First-principles data

(0001) surface of β-Si3N4 covered with NH2 (6.0 nm⁻²) and NH (6.0 nm⁻²), reaction N-H* + N-B(NH2)2* → (N)2B(NH2)* + NH3 (condensation; following N-H* + BCl3 → N-BCl2* + HCl and then N-BCl2* + NH3 → N-BCl(NH2)* + HCl and then N-BCl(NH2)* + NH3 → N-B(NH2)2* + HCl; the grafted B is bonded to one NH of the surface), cell area 1.50 nm²
functional: HSE06-D3(BJ)//r2SCAN+rVV10 with a ωB97M-V cluster correction
remark: not checked against measurements; a higher saddle may lie on the way; the saddle covers only part of the step
barrier height ΔE‡: 1.65 eV
E_a,rev (from adsorbed products): 0.49 eV

Mn substituting for Cu at the coincidence interface of Al-terminated θ-CuAl2(001) with TiN(001), most stable site, one solute atom per 0.72 nm², matched at 1:4 surface cells, rotated by 0°, TiN strained by 0.3% and 0.3%
functional: DFT (r2SCAN)
remark: an idealized interface, with no sites tried inside the TiN
distance from the Mn solute to the nearest Al atom: 2.44 angstrom
distance from the Mn solute to the nearest Cu atom: 2.51 angstrom
distance from the Mn solute to the nearest Ti atom: 3.33 angstrom
Mn solute charge from Bader analysis: -2.83 e
on-site moment of the Mn solute by Hirshfeld population analysis: 2.19 μB
Voronoi volume of the Mn solute: 12.7 Å3

gaseous WF5(NiPr2), name: (diisopropylamido)pentafluorotungsten
functional: binary-encounter-Bethe (BEB) theory on Hartree-Fock orbitals with an ωB97M-V threshold
remark: not checked against measurements
total EI cross section (70 eV): 22.8 Å²
total EI cross section (100 eV): 23.5 Å²
total EI cross section (200 eV): 20.3 Å²
total EI cross section (500 eV): 12.7 Å²
total EI cross section (1000 eV): 7.95 Å²

gas-phase conversion of Si(CH3)3(OH) to Si(CH3)2(OH)2 via protonolysis by H2O with release of CH4
functional: ωB97X-D3(BJ)
Si-O bond length in the first product (bond formed by the reaction): 1.66 angstrom
BO_Mayer(Si–O) of the new bond in product 1: 1.21
Si Hirshfeld charge (first product): 0.48 e
H–C internuclear separation for the new bond in the second-listed product: 1.10 angstrom
Mayer bond order between the newly bonded H and C atoms in the second product: 1.00

wurtzite GaN, Mn–N complex (Mn_Ga–N_i), charge +1, spin 2, about Cs symmetry, nucleus: Ga with 4 N at 1.89 to 1.91 Å, 3.54 Å from the atom with the most spin
functional: PBEsol on HSE06 geometries
remark: a state with opposed spins is lower; not HSE06's ground state; the isotropic part lacks core polarization
A_iso(⁶⁹Ga): -8.80 MHz
anisotropic part (A∥ − a_iso)/2 of the ⁶⁹Ga hyperfine interaction: -0.47 MHz

clean cubic TaN(100) in a distorted geometry, surface Ta atom (bonded to 5 N, and to N of the adsorbate; 0.6 Å below the adsorbate-free surface's top heavy atom; one of 2 alike) beside intact adsorbed SiH(NMe2)3, areal coverage of 0.65 per square nanometer
functional: PBEsol ΔSCF on r2SCAN+rVV10 geometries
remark: its lab check passed, but had no case like this; the thin slab distorts; the surface is metastable, as it has a lower form; the slab is probably too thin, so it may be 0.4 eV off
Ta 4f7/2 binding energy shift relative to the substrate peak: -0.28 eV

amorphous indium gallium zinc oxide with an atomic ratio of In:Ga:Zn = 1:3:6, O atom (bonded to 2 Ga and 1 Zn; 2.81 Å from the defect) at an O vacancy holding two H (charge 0; as two H on metals; the missing O was bonded to 2 Ga and 1 Zn; nearest metals Ga at 1.8 Å, Ga at 1.9 Å, Zn at 2.5 Å, Ga at 2.6 Å and Zn at 3.2 Å)
functional: DFT (r2SCAN)
remark: such values missed their lab check; a learned potential made the glass
¹⁷O NMR quadrupolar coupling parameter C_Q: 4.98 MHz
η (EFG): 0.59

Ti2AlC in P63/mmc, MAX-phase structure, in shear on (10-10) along [-12-10], other stresses relaxed
functional: DFT (r2SCAN)
shortest Al–Al bond length at peak stress among bonds present in the unstrained crystal: 2.88 angstrom
maximum Al-Al distance at maximum stress among pairs that are neighbors at zero strain: 3.41 angstrom
min. Ti-C distance at max. stress (neighbors defined at zero strain): 2 angstrom
maximum Ti–C bond length at peak stress (bonds as defined in the unstrained crystal): 2.24 angstrom
min. Ti-Al distance at max. stress (neighbors defined at zero strain): 2.87 angstrom
maximum Ti–Al bond length at peak stress (bonds as defined in the unstrained crystal): 2.94 angstrom

the gas-phase ion-pair formation e⁻ + AsH(NEtMe)2 → AsH(NEtMe)⁻ + NEtMe⁺ (rearranged) + e⁻
functional: B2GP-PLYP-D3(BJ)//ωB97X-D3(BJ)
remark: not checked against measurements
reaction threshold energy from thermochemistry at 0 K: 6.59 eV

amorphous indium gallium zinc oxide with an atomic ratio of In:Ga:Zn = 3:2:1, O atom (bonded to 2 Ga and 1 Zn; to 1 In, 2 Ga and 1 Zn without the defect; 1.81 Å from the defect) at interstitial H (charge -1; as a hydroxyl; nearest metals Ga at 2.5 Å, Ga at 2.6 Å, Ga at 2.6 Å, In at 2.8 Å and In at 2.8 Å)
functional: LAK on r2SCAN geometries
remark: such values missed their lab check; a learned potential made the glass; it may ionize in a larger cell; metals trap two of the electrons, and in HSE06 such forms are almost never as stable as charge +1; includes a lasting rearrangement of the glass; the sign means little, as η is near 1
¹⁷O NMR quadrupolar coupling parameter C_Q: -3.32 MHz

zincblende GaAs, C in an interstitial position (C_i), ground-state configuration in each charge state
functional: DFT (r2SCAN)
minimum eigenvalue of the elastic dipole tensor P(q = +1), electron chemical potential at the VBM (positive for a defect that expands the host): -2.1 eV
median eigenvalue of P_ij for q = +1 and E_F = E_v (positive = lattice expansion): 7.5 eV
largest principal elastic dipole component, q = +1, Fermi level referenced to and set at the VBM (positive sign for lattice dilation): 15.5 eV

wurtzite AlN in P63mc, substitutional Mn on the Al site (MnAl), M_tot = 3 μ_B at q = +1, M_tot = 4 μ_B at q = 0
functional: DFT (r2SCAN)
remark: such barriers missed their lab check, and real ones can be far lower
Marcus barrier height for hole trapping at the defect with charge 0: 0.08 eV

substitutional H on an O site in amorphous indium magnesium oxide (In/Mg = 5/1), mean over sites, Fermi level at the conduction band minimum, against ½O2 and ½H2
functional: hybrid DFT (HSE06)
remark: a learned potential made the glass; not checked against measurements; only 6 of 12 sites gave a value; some of its traps are shallow in r2SCAN, and may ionise in a larger cell
charged-state formation energy (q = -1): 4.78 eV

N2H4 adsorbed on Ir(111) precovered with 1.2 (EtCp) per nm², 1.61 nm² cell
functional: rev-vdW-DF2
remark: this method missed its lab check on clean surfaces
chemisorption or physisorption energy (negative if bound): -1.40 eV

single Ir adatom on monolayer WS2
functional: r2SCAN+rVV10
remark: this method missed its lab check on metal adatoms
E_ad, free-atom reference (negative for exothermic adsorption): -2.802 eV

a 6-atom Nb cluster on a free monolayer of MoS2, with one top S in 16 missing, lowest flat-lying form
functional: r2SCAN+rVV10
remark: the flat form isn't level
smallest Nb-Nb separation within the cluster: 2.51 angstrom
shortest bond length to surface S: 2.33 angstrom
cluster net charge from Bader analysis: 3.67 e
total Hirshfeld spin moment of the cluster: 1.1 μB
energy to detach the cluster from the support with its shape held frozen (positive if bound): 12.42 eV